DFT results

## bare anatase TiO2(101), surface Ti atom (bonded to 5 O, and to Cl of the adsorbate; 0.8 Å below the adsorbate-free surface's top heavy atom) beside intact adsorbed Cl2, coverage 0.86 per nm²
HSE06 ΔSCF on r2SCAN+rVV10 geometries results
remark: its lab check passed, but had no case like this; its calibration, in a metal, may not carry over; less sure for a transition metal in a compound
core-level Ti 2p3/2 binding energy (from the vacuum level of the adsorbate-free surface, calibrated to one measured line): 463.54 eV